{"formula": "monoclinic HfO2", "sg": "P21/c", "case": "interstitial B, net spin 1 μB at charge +2 and 0 μB at charge +1, in a metastable form at charge +1", "xc": "DFT (r2SCAN)", "remark": "one charge is never the lowest (negative U); such values missed their lab check", "lattice relaxation energy in charge state +2, starting from the relaxed structure of charge state +1 [eV]": 1.47, "Huang–Rhys factor on the q = +2 potential energy surface, starting from the q = +1 structure": 42, "effective vibrational quantum ħΩ at charge +2 along the generalized coordinate Q between charge states +2 and +1 [meV]": 31, "lattice relaxation energy in charge state +1, starting from the relaxed structure of charge state +2 [eV]": 1.30, "Huang–Rhys factor on the q = +1 potential energy surface, starting from the q = +2 structure": 34, "effective vibrational quantum ħΩ at charge +1 along the generalized coordinate Q between charge states +2 and +1 [meV]": 33}
{"formula": "4H-SiC", "sg": "P63mc", "case": "(H(i) + P(Si)) complex, on the hexagonal site of Si, net spin 0 μB at charge +2 and 1 μB at charge +1, in a metastable form at charge +2", "xc": "DD-r2SCAN", "remark": "one charge is never the lowest (negative U); the pair isn't bound at some charges; from an extrapolated curve; such values missed their lab check", "lattice relaxation energy in charge state +1, starting from the relaxed structure of charge state +2 [eV]": 1.88}
{"formula": "c-Si", "case": "(Va(Si) + In(Si)) complex, net spin 0 μB at charge +1 and 1 μB at charge 0", "xc": "HISS", "remark": "it has rearranged away from the named sites; such values missed their lab check", "lattice relaxation energy in charge state +1, starting from the relaxed structure of charge state 0 [eV]": 0.05, "Huang–Rhys factor on the q = +1 potential energy surface, starting from the q = 0 structure": 2.0, "effective vibrational quantum ħΩ at charge +1 along the generalized coordinate Q between charge states +1 and 0 [meV]": 24, "lattice relaxation energy in charge state 0, starting from the relaxed structure of charge state +1 [eV]": 0.05, "Huang–Rhys factor on the q = 0 potential energy surface, starting from the q = +1 structure": 1.9, "effective vibrational quantum ħΩ at charge 0 along the generalized coordinate Q between charge states +1 and 0 [meV]": 24}
{"formula": "β-Si3N4", "sg": "P63/m", "case": "Fe(i), net spin 3 μB at charge -1 and 2 μB at charge -2, in a metastable form at charge -2", "xc": "DD-r2SCAN", "remark": "such values missed their lab check", "lattice relaxation energy in charge state -1, starting from the relaxed structure of charge state -2 [eV]": 0.77, "Huang–Rhys factor on the q = -1 potential energy surface, starting from the q = -2 structure": 16, "effective vibrational quantum ħΩ at charge -1 along the generalized coordinate Q between charge states -1 and -2 [meV]": 38, "lattice relaxation energy in charge state -2, starting from the relaxed structure of charge state -1 [eV]": 0.63, "Huang–Rhys factor on the q = -2 potential energy surface, starting from the q = -1 structure": 13, "effective vibrational quantum ħΩ at charge -2 along the generalized coordinate Q between charge states -1 and -2 [meV]": 36}